DFT results

crystal, symmetry, theory, unit-cell edge length a [Å], c-axis length [Å]
NiFe2Mn, "P3m1, no. 156", r²SCAN, 2.602, 8.420